Simulation summary

r2SCAN+rVV10 predicts that a vacuum-separated HfO2 (011) slab containing 3 cation layers and constructed from the monoclinic structure (space group P21/c) (clean surface) (remark: not checked against measurements) has a mean bond length in cation layer 1 (counted from the face with the higher vacuum level) of 2.060 Å, a mean bond length in cation layer 2 (counted from the face with the higher vacuum level) of 2.089 Å and a mean bond length in cation layer 3 (counted from the face with the higher vacuum level) of 2.047 Å. r2SCAN+rVV10 gives a vacuum-separated ZrO2 (011) slab containing 8 cation layers and constructed from the monoclinic structure (space group P21/c) (double-sided HCl adsorption, 1 per side per 38 Å² cell) (remark: not checked against measurements) a mean bond length in cation layer 1 (counted from the surface, mean of both faces) of 2.146 Å, a mean bond length in cation layer 2 (counted from the surface, mean of both faces) of 2.140 Å, a mean bond length in cation layer 3 (counted from the surface, mean of both faces) of 2.140 Å and a mean bond length in cation layer 4 (counted from the surface, mean of both faces) of 2.140 Å. r2SCAN+rVV10 predicts that an unsupported (10-10) nanosheet of 3 cation layers taken from the wurtzite polymorph of AlN (P6_3mc) (clean surface) (remark: not checked against measurements; it may have no barrier to the lower form; only metastable) has a mean bond length in cation layer 1 (counted from the surface, mean of both faces) of 1.838 Å and a mean bond length in cation layer 2 (counted from the surface, mean of both faces) of 1.886 Å. r2SCAN+rVV10 gives a free-standing brookite TiO2 nanosheet with (010) faces and 7 cation layers (hkl relative to a 9.2 Å × 5.4 Å × 5.1 Å cell, unpassivated) (remark: not checked against measurements) a mean bond length in cation layer 1 (counted from the surface, mean of both faces) of 1.873 Å, a mean bond length in cation layer 2 (counted from the surface, mean of both faces) of 1.932 Å, a mean bond length in cation layer 3 (counted from the surface, mean of both faces) of 1.940 Å and a mean bond length in cation layer 4 (counted from the surface, mean of both faces) of 1.941 Å. r2SCAN+rVV10 gives a (001)-cut slab of θ-Al2O3 (C2/m) with 6 cationic layers and vacuum on both sides (indices based on a 11.8 × 2.9 × 5.6 Å unit cell, 2×1 supercell, coverage of 1 NH3 per 34 Å² on each side) (remark: not checked against measurements) a mean bond length in cation layer 1 (counted from the surface, mean of both faces) of 1.862 Å, a mean bond length in cation layer 2 (counted from the surface, mean of both faces) of 1.849 Å and a mean bond length in cation layer 3 (counted from the surface, mean of both faces) of 1.850 Å. r2SCAN+rVV10 gives a free-standing Hf0.5Zr0.5O2 slab (parent phase: polar orthorhombic Pca21, orientation: (110), cation layers: 8) (bare slab in a 2×1 supercell, with c as the polar axis and Hf planes alternating with Zr planes) (remark: not checked against measurements) a mean bond length in cation layer 1 (counted from the surface, mean of both faces) of 2.068 Å, a mean bond length in cation layer 2 (counted from the surface, mean of both faces) of 2.132 Å, a mean bond length in cation layer 3 (counted from the surface, mean of both faces) of 2.135 Å and a mean bond length in cation layer 4 (counted from the surface, mean of both faces) of 2.140 Å. r2SCAN+rVV10 predicts that a free-standing (01-11) film of 6 cation layers cut from hexagonal (P-3m1) La2O3 (indices based on a 3.9 × 3.9 × 6.1 Å unit cell, 2×1 supercell, coverage of 5 H2O per 55 Å² on each side) (remark: not checked against measurements) has a mean bond length in cation layer 1 (counted from the surface, mean of both faces) of 2.498 Å, a mean bond length in cation layer 2 (counted from the surface, mean of both faces) of 2.448 Å and a mean bond length in cation layer 3 (counted from the surface, mean of both faces) of 2.450 Å. r2SCAN+rVV10 predicts that an unsupported (100) slab of rutile SnO2 (space group P42/mnm) containing 8 cation layers (clean surface) (remark: not checked against measurements) has a mean bond length in cation layer 1 (counted from the surface, mean of both faces) of 2.046 Å, a mean bond length in cation layer 2 (counted from the surface, mean of both faces) of 2.061 Å, a mean bond length in cation layer 3 (counted from the surface, mean of both faces) of 2.062 Å and a mean bond length in cation layer 4 (counted from the surface, mean of both faces) of 2.062 Å.